Computed values

formula & space group & system & measured & functional & remark & result \\
\hline
Sc$_3$TeSe & #11 & (010)-oriented surface, 7.8 Å slab & - & rev-vdW-DF2 & doubtful: it includes the strain energy of another functional's geometry & surface energy 1.2 J/m² \\
CaMg$_2$Pt$_9$ & #166 & V$_{\mathrm{Pt}}^{0}$ center (6-fold site), 36-atom simulation cell, with respect to the elemental phases & - & DFT (PBEsol) & doubtful: it relaxed to a cell whose proportions differ from the given one's by over 8% & formation energy 1.9 eV \\
Mg$_9$AlPd$_4$Cu$_2$ & #1 & near configuration & - & DFT (r2SCAN) & - & density of states within about 0.4 eV of the Fermi level 0.317 states/eV per atom \\
HfZrBi & I4mm & - & - & HISS & - & density of states within about 0.2 eV of the Fermi level 0.699 states/eV per atom; mean Fermi velocity 3.052 10⁵ m/s \\
Hf$_2$MnRh & #123 & (110)-oriented surface, 6.7 Å slab & - & DFT (r2SCAN) & doubtful & surface energy 2.0 J/m² \\
Nb$_4$Pt$_5$Sn$_5$ & #82 & - & - & DFT (r2SCAN) & - & lattice constant a 9.829 Å; lattice constant c 6.247 Å \\
cadmium sulfide (CdS) & #136 & (100)-oriented surface, 10.6 Å slab & bulk CdS (P63mc): band gap 2.4 eV (bulk) & DFT-LDA & - & theoretical smallest direct gap 1.313 eV \\
LiCaAs & #129 & (001)-oriented surface, 13.7 Å slab & - & hybrid DFT (HSE06) & - & theoretical band gap 1.5 eV \\
Nb$_{10}$Si$_7$ & #162 & - & - & DFT-LDA & - & density of states within about 0.4 eV of the Fermi level 0.509 states/eV per atom \\
TiIrAl$_3$ & #221 & H$_{\mathrm{i}}^{0}$ center, calculated in a cell of 30 atoms & - & PBEsol+DMFT & - & largest lasting moment of a d shell in the paramagnet 0.623 μB; largest instantaneous moment of a d shell 1.756 μB \\
Sn$_4$Ge$_5$Si$_7$ & #8 & C$_{\mathrm{Si}}$ center (site 1 of 7), site fraction 1/14 & - & DFT (r2SCAN) & - & substitution energy 2.1 eV \\
SnZnS$_2$ & - & Cu$_{\mathrm{Zn}}$ center in a sheet, site fraction 1/8 & - & HSE12 & - & theoretical widest gap near the Fermi level 1.582 eV; theoretical gap between filled and empty levels 1.091 eV; net spin moment of the cell 1 μB; largest spin moment on one atom 0.365 μB \\
W$_2$MoCrN$_4$ & #187 & (11$\bar{2}$0)-oriented surface, 7.0 Å slab & - & DFT (PBEsol) & - & surface energy 2.6 J/m² \\
Cd$_2$ZnS$_2$Te & #8 & - & - & DFT (r2SCAN) & - & formation energy -0.7 eV per atom \\
Y$_2$Sc$_5$N$_7$ & #12 & (100)-oriented surface, 10.2 Å slab & - & DFT-LDA & - & theoretical band gap 0.5 eV \\
Mg5CuO6 & C2/m & Au substituting for Cu, 1 in 4 & - & PBEsol+U & - & largest spin moment on one atom 0.725 μB \\